P adatom overlayer on Ir(111), simulation cell of 1.03 nm² in the surface plane by r2SCAN+rVV10//rev-vdW-DF2 => E_f per adsorbate at 13.6 nm⁻² (average, referenced to PH3(g) and H2(g)) -1.28 eV, E_f per adsorbate at 15.5 nm⁻² (average, referenced to PH3(g) and H2(g)) -1.02 eV, E_f per adsorbate at 17.4 nm⁻² (average, referenced to PH3(g) and H2(g)) -0.83 eV
amorphous indium-gallium oxide (1:1 In:Ga), O atom (neighbours Ga at 1.98 Å (which has 5 O), In at 2.18 Å (6 O), In at 2.24 Å (6 O), In at 2.45 Å (4 O); 3.63 Å from the defect) at an O vacancy holding one H (charge -1; as H on metal; the missing O was bonded to 3 In; nearest metals In at 1.7 Å, In at 1.9 Å, In at 2.4 Å, Ga at 3.4 Å and In at 3.4 Å) by LAK on r2SCAN geometries (remark: such values missed their lab check; a learned potential made the glass; metals trap two of the electrons, and in HSE06 such forms are almost never as stable as charge +1) => ¹⁷O quadrupolar coupling constant C_Q 2.09 MHz, EFG asymmetry parameter η 0.23
aqueous cleavage of the Si-N bond of SiH(NH2)2-NHSiH3 (a cluster model of hydrogen-rich nitride or polysilazane) by F⁻, 3 additional explicit H₂O, etchant at 1 mol L⁻¹, associative reaction path by ωB97M-V/SMD//B3LYP-D4 (remark: this method missed its lab check) => reactant-complex free energy at 25 °C, referenced to the free reactants 26.9 kJ mol⁻¹, activation free energy from the separated reactants to the first transition state (Si–F bond formation) at 25 °C 50.5 kJ mol⁻¹, free energy of intermediate 1 (adduct) at 25 °C with respect to the separated reactants 35.2 kJ mol⁻¹, TS2 free energy referenced to the free reactants (H-transfer step, T = 25 °C) 66.4 kJ mol⁻¹, G(INT2, adduct) − G(separated reactants) at 25 °C 64.7 kJ mol⁻¹, TS3 free energy vs. free reactants (Si-N bond rupture, 25 °C) 69.1 kJ mol⁻¹
wurtzite GaN (P63mc), vacancy of N, charge 0, spin 1/2, about Cs symmetry, nucleus: Ga with 3 N at 1.95 to 1.96 Å, with the most spin by HSE06 (remark: the isotropic part lacks core polarization) => smallest-magnitude principal value of the ⁶⁹Ga hyperfine tensor 732 MHz, intermediate-magnitude principal value of the ⁶⁹Ga hyperfine tensor 734 MHz, largest-magnitude principal value of the ⁶⁹Ga hyperfine tensor 831 MHz
reactant complex of the gas-phase ligand exchange Ru(dmpd)2 + AlH3 → RuH(dmpd) + AlH2(dmpd), singlet; dmpd: 2,4-dimethylpentadienyl by ωB97X-D3(BJ) => distance between the Al and C atoms that become bonded in the reaction 2.59 angstrom, Al–C Mayer BO (bond made in the reaction) 0.25
cubic Al12W (Im-3, No. 204), r2SCAN-optimized geometry by r2SCAN + SOC + Boltzmann transport with a constant relaxation time (remark: the same calculation in r2SCAN missed its lab check on Hall coefficients for a constant mean free path) => ordinary R_H at 295 K (low-field limit, negative if electron-like) -4.83 ×10⁻¹⁰ m³/C
Cl2 adsorbed on Si-CH3-terminated a-SiO2 (4.1 Si-CH3 nm⁻²), coverage 0.69 per nm², reacted: split into CH3Cl (with CH3 from the surface, unbound) and Cl (on Si), 1 Cl-Cl bond opened by RPBE-D3//r2SCAN+rVV10 (remark: not checked against measurements; one small patch, and a learned potential made the glass; other products may be lower) => reactive chemisorption energy, gas-phase reference (negative = exothermic) -3.49 eV
F on O's site in amorphous In-Ga-Zn oxide (In:Ga:Zn = 2:2:1), at an O site originally bonded to Ga at 1.93 Å, In at 2.09 Å, Zn at 2.15 Å, In at 2.15 Å, Fermi level at the conduction band minimum, against ½F2 and ½O2 by HISS (remark: a learned potential made the glass; not checked against measurements; one site in one model; includes a lasting rearrangement of the glass) => defect formation energy, q = -1 -0.08 eV
gaseous Ta(O)Me, name: methyloxotantalum by CCSD(T)//ωB97X-D3(BJ) (remark: not checked against measurements) => ionization energy without geometry relaxation 7.38 eV, IE_ad 7.31 eV, vertical electron affinity 1.22 eV, adiabatic electron affinity EA_ad 1.34 eV
H loss from BH2N(C(CH3)(NCH(CH3)2))(CH(CH3)2)* on Cu(111) to give BHN(C(CH3)(NCH(CH3)2))(CH(CH3)2)* and H* by harmonic transition-state theory on rev-vdW-DF2 (remark: this method missed its lab check on barriers) => log10 of the forward rate coefficient in s⁻¹ at 200 °C 7.3, log10 of the forward rate coefficient in s⁻¹ at 300 °C 8.3, log10 of the forward rate coefficient in s⁻¹ at 400 °C 9.1, base-10 logarithm of the per-site reverse rate constant in s⁻¹ at 300 °C and unit coverages 10.6, log10 of the reaction probability per gas-surface collision at 300 °C -2.6
CHNC on Mo(111) by rev-vdW-DF2 => q_ads (Bader) -1.63 e, ΔWF on adsorption, 1.2 nm² per adsorbate 0.12 eV, maximum harmonic vibrational wavenumber of the adsorbate 2945 1/cm
In2O3 (amorphous), In atom (bonded to 6 O; 3.69 Å from the defect) at interstitial H (charge -1; as H on metal; nearest metals In at 1.8 Å, In at 1.9 Å, In at 3.2 Å, In at 3.3 Å and In at 3.4 Å) by HSE06 on r2SCAN geometries (remark: such values missed their lab check, which had only other elements; a learned potential made the glass; usually not the lowest form at this charge; includes a lasting rearrangement of the glass; the sign means little, as η is near 1) => ¹¹⁵In quadrupolar coupling constant C_Q -225 MHz
cubic Ru3ScC (Pm-3m, No. 221) by r²SCAN (remark: not checked against measurements) => Sc-s fraction of the projected DOS at the Fermi energy 6 %, percentage Sc p character of the projected density of states at the Fermi level 1 %, Sc d-orbital share of the PDOS at E_F 12 %, Ru-s fraction of the projected DOS at the Fermi energy 3 %, percentage Ru p character of the projected density of states at the Fermi level 4 %, Ru d-orbital share of the PDOS at E_F 73 %
cyclo[CH(SiH3)CHCHCHCH] adsorbed on Si-terminated C49-TiSi2(021) (axes a < c < b) by r2SCAN+rVV10//rev-vdW-DF2 (remark: the same calculation in rev-vdW-DF2 missed its lab check on binding energies) => harmonic Gibbs free energy of adsorption at 10 Pa and 200 °C -0.42 eV, harmonic Gibbs free energy of adsorption at 10 Pa and 300 °C -0.08 eV, harmonic Gibbs free energy of adsorption at 10 Pa and 400 °C 0.26 eV
gas-phase reaction Hf(hmds)(OMe)3 → Hf(OMe)3 + hmds, hmds: bis(trimethylsilyl)amido by ωB97M(2)//PBE0-D3(BJ) (remark: not checked against measurements) => bond dissociation enthalpy at 298 K 475.4 kJ mol⁻¹
low-density amorphous structure of InGaZnO4 at 5.53 grams per cubic centimetre, O atom (bonded to 2 Ga and 3 Zn at 1.86 to 2.35 Å), defect-free quenched configuration #3 by LAK on r2SCAN geometries (remark: such values missed their lab check; a learned potential made the glass) => ¹⁷O quadrupolar coupling constant C_Q 0.90 MHz